Calculated properties

When the protolytic cleavage of a ligand from YCl3 by (CH3)2NNH2 yielding Y(CH3N(CH3)NH)Cl2 and HCl in the gas phase is calculated with collision-limit rate theory on CCSD(T)//ωB97X-D3(BJ) (remark: the same calculation in ωB97M-V missed its lab check on rates; no saddle was found, and the real rate may be far lower; the pair may be trapped as a complex), the log10 rate constant (upper bound, cm3 molecule-1 s-1, 100 °C, high-P limit) is -14.7, the log10 rate constant (upper bound, cm3 molecule-1 s-1, 200 °C, high-P limit) is -13.8, the log10 rate constant (upper bound, cm3 molecule-1 s-1, 300 °C, high-P limit) is -13.2 and the log10 rate constant (upper bound, cm3 molecule-1 s-1, 400 °C, high-P limit) is -12.8.